Q: What does transition-state theory on optB88-vdW//r2SCAN+rVV10 give for bis(ethylcyclopentadienyl)ruthenium adsorbed on a full inhibitor layer of (dimethylamino)trimethylsilane (bound by SiMe3(NMe2) + H* → SiC3H9* + C2H7N; 2.8 per nm²), less one molecule per cell, on amorphous SiO2 with 4.1 OH/nm² (1.45 nm² periodic slab model) (remark: not checked against measurements; one patch of a glass that a learned potential made; the slab has a lower form; with estimated vibrations)?
A: The Arrhenius E_des for intact molecular desorption at 250 °C is 0.92 eV, the log10 of the first-order rate constant for molecular desorption in s⁻¹ at 150 °C is 7.3, the log10 of the first-order rate constant for molecular desorption in s⁻¹ at 250 °C is 9.4 and the log10 of the first-order rate constant for molecular desorption in s⁻¹ at 350 °C is 10.8.

Task: estimate the transition-state theory on HSE06-D3(BJ)//r2SCAN+rVV10 result for MoOCl4 adsorbed on a full inhibitor layer of ethanol (bound by EtOH + OH* → C2H5O* + H2O; 5.4 per nm²), less one molecule per cell, on amorphous Al2O3 with 7.2 OH/nm² (1.11 nm² periodic slab model) (remark: not checked against measurements; one patch of a glass that a learned potential made; the slab has a lower form; with estimated vibrations).
Answer: Arrhenius E_des for intact molecular desorption at 400 °C 0.74 eV, log10 of the first-order rate constant for molecular desorption in s⁻¹ at 250 °C 10.3, log10 of the first-order rate constant for molecular desorption in s⁻¹ at 400 °C 11.9 and log10 of the first-order rate constant for molecular desorption in s⁻¹ at 550 °C 12.9

Q: What does transition-state theory on r2SCAN+rVV10 give for tricarbonyl(trimethylenemethane)ruthenium adsorbed on a full inhibitor layer of acetic acid (bound by AcOH + NH2* → C2H3O2* + NH3; 4.3 per nm²), less one molecule per cell, on amorphous Si3N4 with 4.3 NH2 and 4.3 NH per 100 Å² of surface (1.16 nm² periodic slab model) (remark: not checked against measurements; one patch of a glass that a learned potential made; the slab has a lower form; with estimated vibrations)?
A: The Arrhenius E_des for intact molecular desorption at 250 °C is 0.58 eV, the log10 of the pre-exponential factor for molecular desorption in s⁻¹ at 250 °C is 17.6, the log10 of the first-order rate constant for molecular desorption in s⁻¹ at 150 °C is 10.6, the log10 of the first-order rate constant for molecular desorption in s⁻¹ at 250 °C is 11.9 and the log10 of the first-order rate constant for molecular desorption in s⁻¹ at 350 °C is 12.8.

Q: What does transition-state theory on HSE06-D3(BJ)//r2SCAN+rVV10 give for MoCl5 adsorbed on a full inhibitor layer of butylphosphonic acid (bound by BuPO3H2 + OH* → PC4H10O3* + H2O; 4.7 per nm²), less one molecule per cell, on amorphous Ta2O5 with 4.7 OH/nm² (1.27 nm² periodic slab model) (remark: not checked against measurements; one patch of a glass that a learned potential made; the reference layer relaxed to a lower form; the slab has a lower form; with estimated vibrations)?
A: The Arrhenius E_des for intact molecular desorption at 400 °C is 1.16 eV, the log10 of the first-order rate constant for molecular desorption in s⁻¹ at 250 °C is 5.7, the log10 of the first-order rate constant for molecular desorption in s⁻¹ at 400 °C is 8.2 and the log10 of the first-order rate constant for molecular desorption in s⁻¹ at 550 °C is 9.8.

Task: estimate the transition-state theory on optB88-vdW//r2SCAN+rVV10 result for bis(tert-butylimido)bis(dimethylamido)molybdenum adsorbed on a full inhibitor layer of bis(dimethylamino)dimethylsilane (bound by SiMe2(NMe2)2 → SiC4H12N* + C2H6N*; 1.3 per nm²), less one molecule per cell, on W (110), bare (1.48 nm² periodic slab model) (remark: not checked against measurements; with estimated vibrations).
Answer: Arrhenius E_des for intact molecular desorption at 250 °C 1.13 eV, log10 of the first-order rate constant for molecular desorption in s⁻¹ at 150 °C 6.2, log10 of the first-order rate constant for molecular desorption in s⁻¹ at 250 °C 8.8 and log10 of the first-order rate constant for molecular desorption in s⁻¹ at 350 °C 10.5

Task: estimate the transition-state theory on rev-vdW-DF2//r2SCAN+rVV10 result for tricarbonyl(trimethylenemethane)ruthenium adsorbed on a full inhibitor layer of trimethoxy(propyl)silane (bound by Si(nPr)(OMe)3 + H* → SiC5H13O2* + CH4O; 2.3 per nm²), less one molecule per cell, on hydroxylated m-ZrO2(-111) surface (4.5 bridging OH/nm²) (1.33 nm² periodic slab model) (remark: not checked against measurements; with estimated vibrations).
Answer: Arrhenius E_des for intact molecular desorption at 250 °C 0.82 eV, log10 of the first-order rate constant for molecular desorption in s⁻¹ at 150 °C 7.0, log10 of the first-order rate constant for molecular desorption in s⁻¹ at 250 °C 8.9 and log10 of the first-order rate constant for molecular desorption in s⁻¹ at 350 °C 10.2

Q: What does transition-state theory on ωB97M-V//r2SCAN+rVV10 give for HfCl4 adsorbed on amorphous InGaZnO4 with 6.9 OH/nm² (1.16 nm² periodic slab model) (remark: not checked against measurements; includes a rearrangement of the surface; one patch of a glass that a learned potential made; the adsorbed molecule has a nearly broken bond; the slab has a lower form)?
A: The Arrhenius E_des for intact molecular desorption at 250 °C is 3.34 eV, the log10 of the first-order rate constant for molecular desorption in s⁻¹ at 150 °C is -21.1, the log10 of the first-order rate constant for molecular desorption in s⁻¹ at 250 °C is -13.5, the log10 of the first-order rate constant for molecular desorption in s⁻¹ at 350 °C is -8.3 and the log10 of the first-order rate constant for molecular desorption in s⁻¹ at 450 °C is -4.6.

Task: estimate the transition-state theory on r2SCAN+rVV10 result for (tert-butyl)(dimethylamino)dimethylsilane adsorbed on Ru (0001), bare (1.01 nm² periodic slab model).
Answer: Arrhenius E_des for intact molecular desorption at 250 °C 1.33 eV, log10 of the pre-exponential factor for molecular desorption in s⁻¹ at 250 °C 19.8, log10 of the first-order rate constant for molecular desorption in s⁻¹ at 150 °C 3.9, log10 of the first-order rate constant for molecular desorption in s⁻¹ at 250 °C 7.0, log10 of the first-order rate constant for molecular desorption in s⁻¹ at 350 °C 9.0 and log10 of the first-order rate constant for molecular desorption in s⁻¹ at 450 °C 10.5

Q: What does transition-state theory on r2SCAN+rVV10 give for hexafluoroacetylacetone (enol) adsorbed on clean TiN(100) (1.16 nm² periodic slab model) (remark: not checked against measurements)?
A: The Arrhenius E_des for intact molecular desorption at 250 °C is 3.29 eV, the log10 of the pre-exponential factor for molecular desorption in s⁻¹ at 250 °C is 19.3, the log10 of the first-order rate constant for molecular desorption in s⁻¹ at 150 °C is -19.8, the log10 of the first-order rate constant for molecular desorption in s⁻¹ at 250 °C is -12.3, the log10 of the first-order rate constant for molecular desorption in s⁻¹ at 350 °C is -7.3 and the log10 of the first-order rate constant for molecular desorption in s⁻¹ at 450 °C is -3.6.

Q: What does transition-state theory on rev-vdW-DF2//r2SCAN+rVV10 give for bis(ethylcyclopentadienyl)ruthenium adsorbed on a full inhibitor layer of (dimethylamino)trimethylsilane (bound by SiMe3(NMe2) → SiC5H14N* + ½ H2; 2.0 per nm²), less one molecule per cell, on Co (0001), bare (1.47 nm² periodic slab model) (remark: not checked against measurements; with estimated vibrations)?
A: The Arrhenius E_des for intact molecular desorption at 250 °C is 1.02 eV, the log10 of the first-order rate constant for molecular desorption in s⁻¹ at 150 °C is 6.1, the log10 of the first-order rate constant for molecular desorption in s⁻¹ at 250 °C is 8.4 and the log10 of the first-order rate constant for molecular desorption in s⁻¹ at 350 °C is 10.0.

Task: estimate the transition-state theory on rev-vdW-DF2//r2SCAN+rVV10 result for tetrakis(dimethylamido)hafnium adsorbed on a full inhibitor layer of trichloro(propyl)silane (bound by Si(nPr)Cl3 → SiC3H7Cl2* + Cl*; 2.0 per nm²), less one molecule per cell, on bare Cu(111) (1.48 nm² cell) (remark: not checked against measurements; with estimated vibrations).
Answer: Arrhenius E_des for intact molecular desorption at 250 °C 1.00 eV, log10 of the first-order rate constant for molecular desorption in s⁻¹ at 150 °C 7.2, log10 of the first-order rate constant for molecular desorption in s⁻¹ at 250 °C 9.5 and log10 of the first-order rate constant for molecular desorption in s⁻¹ at 350 °C 11.0

Task: estimate the transition-state theory on optB88-vdW//r2SCAN+rVV10 result for MoOCl4 adsorbed on a full inhibitor layer of acetic acid (bound by AcOH → C2H3O* + O* + ½ H2; 3.9 per nm²), less one molecule per cell, on Mo (110), bare (1.54 nm² periodic slab model) (remark: not checked against measurements; with estimated vibrations).
Answer: Arrhenius E_des for intact molecular desorption at 400 °C 3.07 eV, log10 of the first-order rate constant for molecular desorption in s⁻¹ at 250 °C -12.1, log10 of the first-order rate constant for molecular desorption in s⁻¹ at 400 °C -5.4 and log10 of the first-order rate constant for molecular desorption in s⁻¹ at 550 °C -1.3

Q: What does transition-state theory on rev-vdW-DF2//r2SCAN+rVV10 give for MoO2Cl2 adsorbed on a full inhibitor layer of butylphosphonic acid (bound by BuPO3H2 + OH* → PC4H10O3* + H2O; 3.3 per nm²), less one molecule per cell, on amorphous HfO2 with 6.7 OH/nm² (1.19 nm² periodic slab model) (remark: not checked against measurements; one patch of a glass that a learned potential made; with estimated vibrations)?
A: The Arrhenius E_des for intact molecular desorption at 400 °C is 0.76 eV, the log10 of the first-order rate constant for molecular desorption in s⁻¹ at 250 °C is 10.8 and the log10 of the first-order rate constant for molecular desorption in s⁻¹ at 400 °C is 12.4.

Q: What does transition-state theory on optB88-vdW//r2SCAN+rVV10 give for H2 adsorbed on a full inhibitor layer of butylphosphonic acid (bound by BuPO3H2 + OH* → PC4H10O3* + H2O; 3.4 per nm²) on amorphous TiO2 with 4.1 OH/nm² (1.46 nm² periodic slab model) (remark: r2SCAN+rVV10 missed its lab check on layers' densities and losses; one patch of a glass that a learned potential made)?
A: The Arrhenius E_des for intact molecular desorption at 250 °C is 0.04 eV, the log10 of the first-order rate constant for molecular desorption in s⁻¹ at 150 °C is 11.6, the log10 of the first-order rate constant for molecular desorption in s⁻¹ at 250 °C is 11.7, the log10 of the first-order rate constant for molecular desorption in s⁻¹ at 350 °C is 11.8 and the log10 of the first-order rate constant for molecular desorption in s⁻¹ at 450 °C is 11.8.

Q: What does transition-state theory on r2SCAN+rVV10 give for dicarbonyl(cyclopentadienyl)(ethyl)ruthenium adsorbed on amorphous WO3 with 4.1 OH per nm² (a model of tungsten's native oxide) (1.46 nm² cell) (remark: not checked against measurements; one patch of a glass that a learned potential made)?
A: The Arrhenius E_des for intact molecular desorption at 250 °C is 0.70 eV, the log10 of the pre-exponential factor for molecular desorption in s⁻¹ at 250 °C is 18.1, the log10 of the first-order rate constant for molecular desorption in s⁻¹ at 150 °C is 9.8, the log10 of the first-order rate constant for molecular desorption in s⁻¹ at 250 °C is 11.4 and the log10 of the first-order rate constant for molecular desorption in s⁻¹ at 350 °C is 12.5.

Task: estimate the transition-state theory on rev-vdW-DF2//r2SCAN+rVV10 result for dicarbonyl(cyclopentadienyl)(ethyl)ruthenium adsorbed on Cu2O(100) with 5.6 bridging OH per nm² (a model of copper's native oxide) (1.43 nm² cell) (remark: not checked against measurements).
Answer: Arrhenius E_des for intact molecular desorption at 250 °C 0.54 eV, log10 of the first-order rate constant for molecular desorption in s⁻¹ at 150 °C 11.2 and log10 of the first-order rate constant for molecular desorption in s⁻¹ at 250 °C 12.5

Q: What does transition-state theory on HSE06-D3(BJ)//r2SCAN+rVV10 give for bis(ethylcyclopentadienyl)ruthenium adsorbed on AlN(0001), with NH2 on three in four of the top Al atoms and NH3 on the rest (1.00 nm² cell) (remark: not checked against measurements; crowded by its periodic images; the polar slab has an unscreened field)?
A: The Arrhenius E_des for intact molecular desorption at 250 °C is 0.75 eV, the log10 of the first-order rate constant for molecular desorption in s⁻¹ at 150 °C is 8.4, the log10 of the first-order rate constant for molecular desorption in s⁻¹ at 250 °C is 10.1, the log10 of the first-order rate constant for molecular desorption in s⁻¹ at 350 °C is 11.3 and the log10 of the first-order rate constant for molecular desorption in s⁻¹ at 450 °C is 12.1.